Computed values

## (100) C54 titanium digermanide surface (Fddd), 6.3 Å film
DFT (LDA) results
vacuum work function: 4.3 eV

## TiO2-II (Pbcn), (100) surface, 9.2 Å film
DFT-PBE results
electron affinity χ: 5.4 eV
experiment: TiO2 (rutile, P42/mnm): electron affinity 3.9 eV (approximate)